Relaxed structures from a DFT study of interstitial C at the coincidence interface of C54 TiSi2(001) with N-terminated wurtzite AlN(000-1)

They can include metastable forms and reference structures, such as a clean host or a free molecule. Learned potentials proposed many of the starting structures, and made any amorphous part.

A slab (Al36CN36Si54Ti27, net moment 2 μB), relaxed in r2SCAN with the first 30 atoms held:
154
Lattice="9.5153 0 0 4.7153 8.2648 0 0 0 36.82" pbc="T T F"
N 11.582 5.033 13.535
N 3.676 2.253 13.556
N 5.257 5.02 13.551
N 8.428 5.037 13.63
N 9.986 7.765 13.648
N 6.824 7.767 13.685
N 6.841 2.275 13.767
N 10.032 2.282 13.76
N 13.161 7.754 13.779
Al 3.707 0.455 14.214
Al 2.186 3.245 14.186
Al 5.184 3.232 14.203
Al 3.673 5.826 14.19
Al 6.824 5.908 14.205
Al 10.04 5.924 14.163
Al 0.548 0.425 14.349
Al 6.831 0.414 14.312
Al 8.44 3.239 14.296
Si 3.765 4.089 16.39
Si 3.748 1.201 16.672
Si 6.241 5.48 16.676
Si 10.752 5.456 16.682
Si 6.358 0.007 16.789
Ti 6.246 2.646 16.754
Ti 10.914 2.659 16.809
Si 8.569 3.918 16.786
Ti 8.534 6.824 16.816
Ti 13.298 6.858 16.801
Si 6.066 8.249 16.817
Si 8.641 1.272 16.925
C 9.992 3.994 6.175
N 9.991 5.358 6.26
N 8.771 3.295 6.366
N 11.21 3.307 6.352
N 3.66 0.45 6.491
N 6.911 0.46 6.467
N 5.282 3.199 6.541
N 0.52 0.319 6.557
N 3.685 5.935 6.571
N 6.803 5.944 6.561
Al 3.76 2.234 6.821
Al 6.834 2.254 6.803
Al 6.85 7.738 6.85
Al 13.137 7.734 6.847
Al 10.007 8.049 6.849
Al 5.248 5.029 6.853
Al 11.72 5.063 6.947
Al 10.011 2.031 7.032
Al 8.273 5.065 6.957
N 10.004 7.749 8.748
N 3.626 2.296 8.763
N 6.914 2.289 8.765
N 8.434 5.006 8.85
N 11.572 5.01 8.846
N 10.014 2.23 8.893
N 5.252 5.024 8.879
N 6.801 7.784 8.855
N 13.176 7.788 8.855
Al 3.67 0.432 9.216
Al 6.89 0.443 9.244
Al 5.276 3.189 9.184
Al 3.675 5.954 9.249
Al 2.072 3.179 9.332
Al 10 5.946 9.314
Al 6.823 5.951 9.268
Al 0.514 0.393 9.371
Al 8.444 3.18 9.362
N 3.7 0.426 11.181
N 6.867 0.442 11.244
N 2.082 3.178 11.236
N 5.281 3.16 11.175
N 3.661 5.959 11.21
N 6.851 5.951 11.219
N 10 5.959 11.216
N 0.515 0.429 11.312
N 8.439 3.178 11.292
Al 5.258 5.015 11.623
Al 11.597 5.034 11.646
Al 3.694 2.256 11.657
Al 6.838 2.267 11.748
Al 8.42 5.037 11.708
Al 6.838 7.771 11.729
Al 9.991 7.788 11.708
Al 10.032 2.262 11.783
Al 13.16 7.764 11.758
Si 4.942 3.349 18.821
Ti 12.134 4.734 18.781
Ti 5.009 0.601 18.871
Si 2.698 1.999 18.873
Si 7.398 1.991 18.929
Si 9.737 3.335 18.929
Ti 7.375 4.736 18.892
Si 5.035 6.123 18.876
Si 9.793 6.128 18.887
Si 7.311 7.478 18.909
Si 12.084 7.475 18.92
Ti 9.78 0.596 19.029
Ti 2.628 0.613 21.031
Si 5.05 2.014 21.002
Si 2.586 3.357 20.991
Ti 5.007 4.719 21.023
Ti 9.748 4.747 21.039
Si 7.402 6.13 21.042
Si 12.174 6.093 21.005
Si 9.711 7.482 21.018
Ti 7.408 0.592 21.055
Si 9.79 2.019 21.087
Si 7.346 3.343 21.054
Si 4.955 7.435 21.084
Ti 3.825 2.682 23.134
Si 10.986 4.041 23.147
Ti 10.941 6.791 23.134
Si 8.576 8.181 23.129
Si 1.42 1.28 23.177
Si 6.165 1.29 23.153
Ti 8.567 2.678 23.199
Si 6.231 4.088 23.203
Si 3.778 5.411 23.16
Si 8.524 5.407 23.168
Ti 6.185 6.793 23.19
Si 13.348 8.192 23.186
Si 3.816 1.251 25.218
Si 10.937 5.385 25.248
Si 10.976 8.182 25.234
Si 8.564 1.277 25.332
Ti 6.191 2.662 25.327
Ti 10.963 2.672 25.326
Si 3.872 4.087 25.291
Si 8.546 4.097 25.347
Ti 8.549 6.812 25.286
Ti 13.338 6.798 25.324
Si 6.191 8.205 25.312
Si 6.136 5.412 25.403
Ti 5.031 0.593 27.34
Si 9.819 6.103 27.344
Si 2.809 1.892 27.384
Ti 12.12 4.652 27.446
Si 12.122 7.419 27.419
Ti 9.838 0.697 27.48
Si 7.379 1.941 27.474
Si 4.973 3.426 27.494
Si 9.676 3.392 27.456
Si 7.296 7.534 27.457
Si 4.929 6.195 27.647
Ti 7.404 4.754 27.65
Si 1.623 2.654 29.24
Si 8.577 6.848 29.351
Ti 6.531 0.242 29.481
Si 6.249 2.959 29.475
Ti 10.17 4.92 29.537
Ti 8.694 2.343 29.634
Si 12.442 6.123 29.565
Si 13.762 8.013 29.717
Si 7.708 4.697 30.327

A slab (Al36CN36Si54Ti27, net moment 2 μB), relaxed in r2SCAN with the first 30 atoms held:
154
Lattice="9.5153 0 0 4.7153 8.2648 0 0 0 36.82" pbc="T T F"
N 11.582 5.033 13.535
N 3.676 2.253 13.556
N 5.257 5.02 13.551
N 8.428 5.037 13.63
N 9.986 7.765 13.648
N 6.824 7.767 13.685
N 6.841 2.275 13.767
N 10.032 2.282 13.76
N 13.161 7.754 13.779
Al 3.707 0.455 14.214
Al 2.186 3.245 14.186
Al 5.184 3.232 14.203
Al 3.673 5.826 14.19
Al 6.824 5.908 14.205
Al 10.04 5.924 14.163
Al 0.548 0.425 14.349
Al 6.831 0.414 14.312
Al 8.44 3.239 14.296
Si 3.765 4.089 16.39
Si 3.748 1.201 16.672
Si 6.241 5.48 16.676
Si 10.752 5.456 16.682
Si 6.358 0.007 16.789
Ti 6.246 2.646 16.754
Ti 10.914 2.659 16.809
Si 8.569 3.918 16.786
Ti 8.534 6.824 16.816
Ti 13.298 6.858 16.801
Si 6.066 8.249 16.817
Si 8.641 1.272 16.925
C 8.363 1.347 6.166
N 9.556 0.667 6.269
N 8.369 2.736 6.319
N 7.149 0.634 6.367
N 3.738 0.454 6.512
N 6.835 5.916 6.505
N 10.04 5.954 6.548
N 2.106 3.199 6.583
N 5.192 3.227 6.595
N 3.661 5.892 6.587
Al 8.439 5.143 6.838
Al 9.989 7.769 6.813
Al 3.656 2.269 6.866
Al 5.249 5.036 6.869
Al 11.602 5.008 6.868
Al 7.023 7.675 6.853
Al 10.126 2.335 6.952
Al 6.67 2.358 7.017
Al 13.15 7.61 6.982
N 10 2.247 8.847
N 8.427 4.954 8.767
N 6.783 7.804 8.757
N 10.062 7.817 8.774
N 3.679 2.268 8.883
N 6.85 2.267 8.888
N 5.253 5.019 8.885
N 11.604 5.014 8.89
N 13.173 7.79 8.865
Al 3.707 0.435 9.219
Al 6.837 5.935 9.223
Al 10.018 5.947 9.189
Al 2.09 3.181 9.271
Al 5.247 3.195 9.311
Al 3.668 5.934 9.285
Al 0.517 0.432 9.361
Al 6.884 0.44 9.371
Al 8.436 3.169 9.362
N 3.693 0.405 11.188
N 2.074 3.172 11.224
N 5.28 3.177 11.244
N 3.67 5.964 11.23
N 6.86 5.958 11.184
N 9.989 5.958 11.168
N 0.522 0.432 11.295
N 6.88 0.436 11.304
N 8.44 3.179 11.293
Al 3.676 2.25 11.642
Al 5.266 5.031 11.642
Al 11.583 5.029 11.608
Al 8.431 5.043 11.694
Al 6.841 7.768 11.737
Al 9.984 7.766 11.703
Al 6.844 2.275 11.772
Al 10.039 2.27 11.778
Al 13.175 7.761 11.787
Si 4.942 3.349 18.82
Ti 12.134 4.735 18.781
Ti 5.009 0.601 18.871
Si 2.698 1.999 18.873
Si 7.398 1.991 18.928
Si 9.737 3.335 18.929
Ti 7.375 4.736 18.892
Si 5.035 6.123 18.875
Si 9.793 6.127 18.887
Si 7.312 7.478 18.908
Si 12.084 7.475 18.92
Ti 9.779 0.596 19.029
Ti 2.627 0.613 21.031
Si 5.049 2.014 21.002
Si 2.586 3.356 20.991
Ti 5.007 4.719 21.023
Ti 9.748 4.747 21.039
Si 7.401 6.13 21.042
Si 12.173 6.093 21.005
Si 9.71 7.482 21.018
Ti 7.408 0.592 21.055
Si 9.79 2.019 21.087
Si 7.345 3.343 21.054
Si 4.954 7.434 21.084
Ti 3.824 2.681 23.134
Si 10.985 4.04 23.147
Ti 10.941 6.79 23.134
Si 8.576 8.181 23.129
Si 1.42 1.28 23.177
Si 6.164 1.289 23.153
Ti 8.566 2.678 23.199
Si 6.23 4.088 23.203
Si 3.777 5.41 23.16
Si 8.523 5.406 23.168
Ti 6.184 6.792 23.19
Si 13.347 8.192 23.186
Si 3.815 1.251 25.218
Si 10.935 5.384 25.248
Si 10.975 8.182 25.234
Si 8.563 1.276 25.332
Ti 6.191 2.661 25.326
Ti 10.962 2.671 25.326
Si 3.871 4.086 25.291
Si 8.545 4.096 25.346
Ti 8.547 6.812 25.286
Ti 13.337 6.797 25.323
Si 6.19 8.204 25.312
Si 6.135 5.412 25.403
Ti 5.03 0.592 27.34
Si 9.818 6.103 27.344
Si 2.808 1.891 27.384
Ti 12.119 4.651 27.446
Si 12.121 7.417 27.419
Ti 9.837 0.696 27.48
Si 7.378 1.94 27.474
Si 4.973 3.426 27.494
Si 9.675 3.392 27.456
Si 7.295 7.534 27.457
Ti 7.402 4.753 27.65
Si 4.928 6.194 27.646
Si 1.622 2.654 29.24
Si 8.576 6.847 29.352
Ti 6.53 0.24 29.48
Si 6.248 2.958 29.475
Ti 10.17 4.92 29.537
Ti 8.693 2.343 29.634
Si 12.444 6.121 29.565
Si 13.761 8.012 29.717
Si 7.707 4.697 30.325

A slab (Al36N36Si54Ti27, net moment 3.8 μB), relaxed in r2SCAN with the first 30 atoms held:
153
Lattice="9.5153 0 0 4.7153 8.2648 0 0 0 36.82" pbc="T T F"
N 11.582 5.033 13.535
N 3.676 2.253 13.556
N 5.257 5.02 13.551
N 8.428 5.037 13.63
N 9.986 7.765 13.648
N 6.824 7.767 13.685
N 6.841 2.275 13.767
N 10.032 2.282 13.76
N 13.161 7.754 13.779
Al 3.707 0.455 14.214
Al 2.186 3.245 14.186
Al 5.184 3.232 14.203
Al 3.673 5.826 14.19
Al 6.824 5.908 14.205
Al 10.04 5.924 14.163
Al 0.548 0.425 14.349
Al 6.831 0.414 14.312
Al 8.44 3.239 14.296
Si 3.765 4.089 16.39
Si 3.748 1.201 16.672
Si 6.241 5.48 16.676
Si 10.752 5.456 16.682
Si 6.358 0.007 16.789
Ti 6.246 2.646 16.754
Ti 10.914 2.659 16.809
Si 8.569 3.918 16.786
Ti 8.534 6.824 16.816
Ti 13.298 6.858 16.801
Si 6.066 8.249 16.817
Si 8.641 1.272 16.925
N 6.869 0.431 6.481
N 2.096 3.187 6.532
N 6.839 5.941 6.524
N 0.519 0.431 6.553
N 3.696 0.43 6.562
N 5.271 3.191 6.571
N 8.441 3.186 6.553
N 3.668 5.943 6.571
N 10.015 5.937 6.574
Al 13.109 7.755 6.847
Al 6.861 2.196 6.874
Al 3.63 2.289 6.879
Al 10.077 2.296 6.88
Al 8.37 5.047 6.879
Al 11.651 4.984 6.859
Al 5.261 5.085 6.859
Al 6.828 7.718 6.872
Al 10.052 7.814 6.87
N 9.993 2.246 8.827
N 3.708 2.251 8.833
N 6.862 2.281 8.823
N 5.254 4.991 8.842
N 8.446 4.995 8.829
N 11.573 5.035 8.845
N 6.811 7.807 8.824
N 9.986 7.768 8.826
N 13.188 7.801 8.831
Al 2.083 3.182 9.22
Al 6.838 5.941 9.227
Al 3.667 5.954 9.218
Al 0.511 0.435 9.347
Al 3.691 0.423 9.308
Al 6.878 0.434 9.267
Al 5.281 3.179 9.316
Al 8.438 3.175 9.339
Al 10.004 5.941 9.309
N 3.691 0.417 11.228
N 2.082 3.173 11.187
N 5.284 3.172 11.233
N 3.67 5.961 11.193
N 6.849 5.953 11.189
N 9.998 5.951 11.221
N 0.518 0.436 11.291
N 6.874 0.437 11.258
N 8.439 3.176 11.281
Al 5.259 5.03 11.644
Al 11.6 5.024 11.623
Al 3.677 2.26 11.661
Al 8.42 5.033 11.702
Al 6.828 7.768 11.741
Al 9.995 7.776 11.714
Al 6.85 2.263 11.766
Al 10.039 2.271 11.768
Al 13.168 7.763 11.757
Si 4.942 3.349 18.821
Ti 12.135 4.735 18.781
Ti 5.009 0.601 18.871
Si 2.698 1.999 18.873
Si 7.398 1.991 18.929
Si 9.738 3.335 18.929
Ti 7.375 4.736 18.892
Si 5.035 6.124 18.876
Si 9.793 6.128 18.887
Si 7.311 7.478 18.909
Si 12.084 7.475 18.92
Ti 9.78 0.596 19.029
Ti 2.627 0.613 21.031
Si 5.05 2.014 21.002
Si 2.586 3.357 20.991
Ti 5.007 4.719 21.023
Ti 9.748 4.747 21.039
Si 7.402 6.13 21.042
Si 12.174 6.093 21.004
Si 9.711 7.482 21.018
Ti 7.408 0.592 21.055
Si 9.79 2.019 21.087
Si 7.345 3.343 21.054
Si 4.955 7.435 21.084
Ti 3.825 2.682 23.134
Si 10.986 4.041 23.146
Ti 10.941 6.791 23.133
Si 8.576 8.181 23.129
Si 1.42 1.281 23.177
Si 6.165 1.29 23.153
Ti 8.566 2.678 23.199
Si 6.231 4.088 23.203
Si 3.778 5.411 23.159
Si 8.524 5.407 23.168
Ti 6.185 6.793 23.19
Si 13.348 8.192 23.186
Si 3.816 1.252 25.218
Si 10.936 5.385 25.248
Si 10.976 8.182 25.234
Si 8.564 1.277 25.332
Ti 6.191 2.662 25.326
Ti 10.963 2.672 25.325
Si 3.872 4.087 25.291
Si 8.546 4.097 25.346
Ti 8.549 6.812 25.286
Ti 13.338 6.798 25.323
Si 6.191 8.205 25.312
Si 6.136 5.412 25.403
Ti 5.031 0.593 27.34
Si 9.819 6.103 27.344
Si 2.809 1.892 27.384
Ti 12.12 4.652 27.446
Si 12.122 7.419 27.419
Ti 9.838 0.697 27.479
Si 7.379 1.941 27.474
Si 4.973 3.426 27.494
Si 9.676 3.392 27.456
Si 7.296 7.535 27.457
Ti 7.404 4.754 27.65
Si 4.929 6.195 27.646
Si 1.623 2.654 29.24
Si 8.576 6.847 29.351
Ti 6.531 0.242 29.481
Si 6.249 2.959 29.475
Ti 10.17 4.92 29.537
Ti 8.694 2.343 29.634
Si 12.442 6.123 29.565
Si 13.762 8.012 29.716
Si 7.708 4.697 30.326

A slab (Al36CN36Si54Ti27, net moment 2.2 μB), relaxed in r2SCAN with the first 30 atoms held:
154
Lattice="9.5153 0 0 4.7153 8.2648 0 0 0 36.82" pbc="T T F"
N 11.582 5.033 13.535
N 3.676 2.253 13.556
N 5.257 5.02 13.551
N 8.428 5.037 13.63
N 9.986 7.765 13.648
N 6.824 7.767 13.685
N 6.841 2.275 13.767
N 10.032 2.282 13.76
N 13.161 7.754 13.779
Al 3.707 0.455 14.214
Al 2.186 3.245 14.186
Al 5.184 3.232 14.203
Al 3.673 5.826 14.19
Al 6.824 5.908 14.205
Al 10.04 5.924 14.163
Al 0.548 0.425 14.349
Al 6.831 0.414 14.312
Al 8.44 3.239 14.296
Si 3.765 4.089 16.39
Si 3.748 1.201 16.672
Si 6.241 5.48 16.676
Si 10.752 5.456 16.682
Si 6.358 0.007 16.789
Ti 6.246 2.646 16.754
Ti 10.914 2.659 16.809
Si 8.569 3.918 16.786
Ti 8.534 6.824 16.816
Ti 13.298 6.858 16.801
Si 6.066 8.249 16.817
Si 8.641 1.272 16.925
C 1.336 1.335 5.936
N 0.67 0.322 6.092
N 1.902 2.438 6.061
N 8.323 3.246 6.4
N 3.751 0.32 6.52
N 6.911 0.428 6.533
N 9.988 5.877 6.545
N 3.716 5.967 6.464
N 5.206 3.16 6.573
N 6.793 5.886 6.565
Al 6.817 2.335 6.85
Al 5.235 4.981 6.84
Al 8.358 5.032 6.812
Al 13.216 7.729 6.811
Al 3.808 2.081 6.864
Al 11.636 5.376 6.928
Al 7.024 7.596 6.922
Al 9.997 7.704 6.862
Al 9.824 2.775 7.092
N 13.218 7.836 8.745
N 3.619 2.247 8.793
N 6.858 2.233 8.833
N 10.02 2.306 8.835
N 11.617 4.972 8.781
N 6.788 7.795 8.813
N 10.053 7.772 8.841
N 5.238 5.006 8.866
N 8.413 4.993 8.869
Al 3.7 0.408 9.246
Al 5.247 3.167 9.195
Al 6.82 5.926 9.238
Al 9.989 5.921 9.236
Al 3.702 5.961 9.241
Al 6.893 0.436 9.33
Al 0.537 0.451 9.352
Al 2.117 3.179 9.359
Al 8.37 3.198 9.373
N 3.696 0.412 11.198
N 2.083 3.182 11.24
N 5.271 3.161 11.189
N 10.013 5.941 11.187
N 3.659 5.98 11.184
N 6.841 5.958 11.206
N 6.893 0.429 11.281
N 0.518 0.45 11.278
N 8.431 3.17 11.296
Al 5.258 5.017 11.623
Al 3.695 2.246 11.667
Al 8.421 5.041 11.682
Al 11.596 5.043 11.652
Al 6.835 7.768 11.736
Al 9.998 7.764 11.693
Al 6.833 2.265 11.76
Al 10.026 2.277 11.8
Al 13.176 7.771 11.794
Si 4.942 3.348 18.821
Ti 12.135 4.734 18.78
Ti 5.008 0.601 18.871
Si 2.698 1.998 18.873
Si 7.398 1.991 18.929
Si 9.738 3.335 18.929
Ti 7.375 4.735 18.891
Si 5.035 6.123 18.876
Si 9.793 6.127 18.887
Si 7.311 7.477 18.909
Si 12.084 7.474 18.92
Ti 9.78 0.595 19.029
Ti 2.627 0.613 21.03
Si 5.05 2.013 21.001
Si 2.586 3.356 20.991
Ti 5.007 4.718 21.023
Ti 9.748 4.746 21.039
Si 7.402 6.129 21.042
Si 12.173 6.091 21.004
Si 9.711 7.482 21.018
Ti 7.408 0.591 21.055
Si 9.79 2.018 21.087
Si 7.345 3.342 21.054
Si 4.955 7.434 21.084
Ti 3.825 2.681 23.134
Si 10.985 4.04 23.146
Ti 10.941 6.79 23.133
Si 8.576 8.18 23.129
Si 1.42 1.28 23.177
Si 6.165 1.289 23.152
Ti 8.566 2.678 23.199
Si 6.231 4.087 23.203
Si 3.778 5.41 23.159
Si 8.523 5.406 23.168
Ti 6.185 6.792 23.19
Si 13.347 8.191 23.186
Si 3.815 1.251 25.218
Si 10.936 5.384 25.248
Si 10.976 8.181 25.233
Si 8.564 1.276 25.332
Ti 6.191 2.661 25.326
Ti 10.963 2.671 25.325
Si 3.872 4.086 25.291
Si 8.546 4.096 25.346
Ti 8.548 6.811 25.286
Ti 13.337 6.797 25.323
Si 6.191 8.204 25.312
Si 6.135 5.411 25.402
Ti 5.03 0.591 27.339
Si 9.819 6.102 27.344
Si 2.809 1.89 27.384
Ti 12.119 4.651 27.446
Si 12.122 7.418 27.419
Ti 9.837 0.695 27.479
Si 7.378 1.94 27.474
Si 4.972 3.425 27.494
Si 9.675 3.391 27.456
Si 7.295 7.534 27.456
Ti 7.403 4.753 27.65
Si 4.929 6.194 27.646
Si 1.622 2.652 29.24
Si 8.576 6.847 29.351
Ti 6.528 0.239 29.481
Si 6.248 2.958 29.475
Ti 10.169 4.918 29.537
Ti 8.693 2.341 29.633
Si 12.441 6.121 29.565
Si 13.759 8.011 29.715
Si 7.707 4.695 30.326

A slab (Al36N36Si54Ti27, net moment 6.2 μB), relaxed in r2SCAN with the first 30 atoms held:
153
Lattice="9.5153 0 0 4.7153 8.2648 0 0 0 36.82" pbc="T T F"
N 11.582 5.033 13.535
N 3.676 2.253 13.556
N 5.257 5.02 13.551
N 8.428 5.037 13.63
N 9.986 7.765 13.648
N 6.824 7.767 13.685
N 6.841 2.275 13.767
N 10.032 2.282 13.76
N 13.161 7.754 13.779
Al 3.707 0.455 14.214
Al 2.186 3.245 14.186
Al 5.184 3.232 14.203
Al 3.673 5.826 14.19
Al 6.824 5.908 14.205
Al 10.04 5.924 14.163
Al 0.548 0.425 14.349
Al 6.831 0.414 14.312
Al 8.44 3.239 14.296
Si 3.765 4.089 16.39
Si 3.748 1.201 16.672
Si 6.241 5.48 16.676
Si 10.752 5.456 16.682
Si 6.358 0.007 16.789
Ti 6.246 2.646 16.754
Ti 10.914 2.659 16.809
Si 8.569 3.918 16.786
Ti 8.534 6.824 16.816
Ti 13.298 6.858 16.801
Si 6.066 8.249 16.817
Si 8.641 1.272 16.925
N 3.698 0.432 6.53
N 8.439 3.187 6.502
N 3.668 5.942 6.546
N 0.523 0.433 6.553
N 6.866 0.436 6.56
N 2.1 3.187 6.578
N 5.269 3.187 6.563
N 6.839 5.937 6.573
N 10.011 5.943 6.571
Al 3.723 2.224 6.868
Al 6.876 2.32 6.862
Al 9.97 2.298 6.881
Al 5.2 5.008 6.87
Al 8.463 4.975 6.863
Al 11.615 5.074 6.871
Al 13.168 7.72 6.883
Al 6.877 7.808 6.88
Al 9.948 7.769 6.864
N 6.856 2.241 8.834
N 10.037 2.247 8.828
N 3.667 2.281 8.842
N 5.278 5.022 8.843
N 8.407 5.026 8.837
N 11.588 4.996 8.847
N 6.791 7.768 8.826
N 10.029 7.789 8.838
N 13.169 7.815 8.829
Al 3.693 0.428 9.232
Al 3.671 5.95 9.22
Al 0.517 0.434 9.349
Al 6.873 0.439 9.346
Al 2.087 3.176 9.316
Al 5.277 3.179 9.26
Al 8.434 3.178 9.265
Al 6.839 5.945 9.319
Al 10.004 5.945 9.252
N 3.688 0.417 11.197
N 2.08 3.176 11.233
N 5.282 3.176 11.21
N 3.67 5.964 11.189
N 6.847 5.955 11.234
N 10.001 5.95 11.197
N 0.516 0.436 11.291
N 6.879 0.436 11.294
N 8.442 3.176 11.254
Al 5.254 5.023 11.65
Al 11.594 5.033 11.628
Al 3.686 2.254 11.654
Al 8.431 5.027 11.691
Al 6.833 7.777 11.744
Al 9.986 7.771 11.701
Al 6.852 2.275 11.75
Al 10.028 2.272 11.772
Al 13.172 7.762 11.775
Si 4.941 3.348 18.821
Ti 12.134 4.733 18.781
Ti 5.008 0.6 18.871
Si 2.697 1.998 18.873
Si 7.397 1.99 18.928
Si 9.737 3.334 18.929
Ti 7.374 4.735 18.892
Si 5.034 6.122 18.876
Si 9.792 6.126 18.887
Si 7.311 7.477 18.909
Si 12.083 7.474 18.92
Ti 9.779 0.595 19.029
Ti 2.626 0.612 21.031
Si 5.048 2.013 21.002
Si 2.584 3.355 20.991
Ti 5.005 4.718 21.023
Ti 9.747 4.745 21.039
Si 7.4 6.128 21.042
Si 12.172 6.091 21.004
Si 9.709 7.481 21.018
Ti 7.407 0.59 21.055
Si 9.789 2.018 21.087
Si 7.344 3.342 21.054
Si 4.953 7.433 21.084
Ti 3.823 2.679 23.134
Si 10.983 4.039 23.147
Ti 10.939 6.788 23.133
Si 8.574 8.179 23.129
Si 1.418 1.278 23.177
Si 6.163 1.287 23.153
Ti 8.564 2.676 23.199
Si 6.229 4.086 23.203
Si 3.776 5.409 23.159
Si 8.521 5.404 23.168
Ti 6.183 6.79 23.19
Si 13.345 8.19 23.186
Si 3.813 1.249 25.218
Si 10.934 5.382 25.248
Si 10.973 8.18 25.233
Si 8.561 1.274 25.332
Ti 6.189 2.659 25.326
Ti 10.96 2.67 25.325
Si 3.869 4.084 25.291
Si 8.543 4.094 25.347
Ti 8.546 6.809 25.286
Ti 13.335 6.795 25.323
Si 6.189 8.202 25.312
Si 6.133 5.409 25.403
Ti 5.027 0.589 27.34
Si 9.816 6.1 27.344
Si 2.806 1.888 27.384
Ti 12.117 4.649 27.446
Si 12.118 7.415 27.419
Ti 9.834 0.693 27.48
Si 7.376 1.938 27.474
Si 4.97 3.423 27.494
Si 9.673 3.389 27.456
Si 7.293 7.532 27.457
Si 4.926 6.191 27.646
Ti 7.4 4.751 27.65
Si 1.62 2.65 29.24
Si 8.574 6.844 29.351
Ti 6.528 0.239 29.481
Si 6.246 2.957 29.476
Ti 10.167 4.917 29.538
Ti 8.691 2.339 29.633
Si 12.44 6.12 29.565
Si 13.759 8.01 29.717
Si 7.705 4.693 30.326

A slab (Al36CN36Si54Ti27, net moment 5 μB), relaxed in r2SCAN with the first 30 atoms held:
154
Lattice="9.5153 0 0 4.7153 8.2648 0 0 0 36.82" pbc="T T F"
N 11.582 5.033 13.535
N 3.676 2.253 13.556
N 5.257 5.02 13.551
N 8.428 5.037 13.63
N 9.986 7.765 13.648
N 6.824 7.767 13.685
N 6.841 2.275 13.767
N 10.032 2.282 13.76
N 13.161 7.754 13.779
Al 3.707 0.455 14.214
Al 2.186 3.245 14.186
Al 5.184 3.232 14.203
Al 3.673 5.826 14.19
Al 6.824 5.908 14.205
Al 10.04 5.924 14.163
Al 0.548 0.425 14.349
Al 6.831 0.414 14.312
Al 8.44 3.239 14.296
Si 3.765 4.089 16.39
Si 3.748 1.201 16.672
Si 6.241 5.48 16.676
Si 10.752 5.456 16.682
Si 6.358 0.007 16.789
Ti 6.246 2.646 16.754
Ti 10.914 2.659 16.809
Si 8.569 3.918 16.786
Ti 8.534 6.824 16.816
Ti 13.298 6.858 16.801
Si 6.066 8.249 16.817
Si 8.641 1.272 16.925
N 3.695 0.432 6.53
N 8.441 3.187 6.5
N 3.669 5.942 6.547
N 0.526 0.437 6.555
N 6.869 0.432 6.555
N 2.096 3.186 6.564
N 5.265 3.187 6.576
N 6.841 5.941 6.559
N 10.013 5.938 6.577
Al 3.643 2.225 6.866
Al 6.912 2.297 6.88
Al 10.007 2.321 6.859
Al 8.394 4.972 6.863
Al 11.655 5.006 6.869
Al 5.234 5.071 6.87
Al 13.173 7.72 6.882
Al 6.878 7.773 6.862
Al 9.947 7.809 6.882
N 6.841 2.248 8.828
N 10.021 2.239 8.833
N 3.698 2.281 8.842
N 5.267 4.997 8.842
N 8.437 5.028 8.835
N 11.572 5.024 8.845
N 6.79 7.783 8.831
N 10.029 7.769 8.83
N 13.169 7.815 8.829
Al 3.69 0.428 9.23
Al 3.666 5.951 9.216
Al 0.517 0.438 9.348
Al 6.874 0.435 9.345
Al 2.084 3.178 9.253
Al 5.274 3.177 9.318
Al 8.442 3.177 9.264
Al 6.841 5.947 9.27
Al 10.006 5.943 9.312
N 3.693 0.417 11.195
N 2.082 3.177 11.206
N 5.286 3.175 11.235
N 3.671 5.963 11.187
N 6.847 5.952 11.211
N 10.001 5.952 11.224
N 0.515 0.435 11.294
N 6.877 0.437 11.289
N 8.438 3.177 11.252
Al 11.6 5.026 11.629
Al 3.679 2.254 11.653
Al 5.259 5.03 11.65
Al 8.423 5.027 11.694
Al 6.833 7.773 11.733
Al 9.986 7.777 11.714
Al 6.857 2.273 11.765
Al 10.032 2.275 11.756
Al 13.173 7.762 11.775
Si 4.941 3.349 18.82
Ti 12.134 4.735 18.782
Ti 5.009 0.601 18.872
Si 2.697 2 18.875
Si 7.399 1.992 18.927
Si 9.738 3.337 18.93
Ti 7.374 4.738 18.891
Si 5.034 6.125 18.874
Si 9.793 6.127 18.889
Si 7.311 7.48 18.907
Si 12.086 7.475 18.921
Ti 9.78 0.598 19.026
Ti 2.632 0.612 21.033
Si 5.047 2.017 21.006
Si 7.344 3.345 21.05
Si 2.584 3.356 20.996
Ti 5.005 4.721 21.019
Ti 9.746 4.747 21.042
Si 7.404 6.135 21.044
Si 12.171 6.091 21.006
Si 9.709 7.482 21.022
Ti 7.403 0.595 21.055
Si 9.791 2.016 21.081
Si 4.955 7.433 21.077
Ti 3.824 2.675 23.146
Ti 10.939 6.792 23.137
Si 8.584 8.177 23.142
Si 1.422 1.273 23.171
Si 6.167 1.302 23.159
Ti 8.575 2.696 23.185
Si 10.989 4.05 23.15
Si 6.23 4.082 23.192
Si 3.772 5.393 23.157
Si 8.513 5.412 23.177
Ti 6.174 6.78 23.193
Si 13.342 8.19 23.164
Si 3.823 1.247 25.245
Si 8.563 1.279 25.292
Ti 6.178 2.692 25.335
Ti 10.936 2.656 25.301
Si 3.861 4.055 25.301
Si 10.91 5.393 25.269
Ti 8.582 6.817 25.317
Ti 13.339 6.804 25.275
Si 6.231 8.198 25.289
Si 10.963 8.202 25.26
Si 8.572 4.107 25.352
Si 6.151 5.397 25.406
Si 12.161 7.551 27.341
Ti 5.006 0.562 27.425
Ti 9.858 0.683 27.439
Si 2.752 1.892 27.364
Si 7.446 2.011 27.39
Ti 12.131 4.685 27.429
Si 9.869 6.137 27.442
Si 9.693 3.382 27.471
Si 5.067 6.341 27.506
Si 7.326 7.5 27.476
Si 4.923 3.211 27.628
Ti 7.404 4.769 27.671
C 4.55 4.838 28.503
Si 1.55 2.481 29.284
Si 6.113 1.777 29.383
Si 8.494 6.655 29.436
Si 13.483 7.88 29.444
Ti 11.013 7.386 29.529
Ti 8.54 2.255 29.624
Ti 10.248 4.775 29.588
Si 3.364 5.484 29.82
Si 7.784 4.591 30.293
